Calculated properties

## triclinic C9H7As3 [#2]
r2SCAN+D3(BJ) results
remark: without LO-TO splitting
highest Γ-point phonon frequency: 3202 cm^-1

## VRuFe2 [P4/mmm]
PET-OMat-S (machine-learned potential) results
remark: without LO-TO splitting
highest Γ-point phonon frequency: 280 cm^-1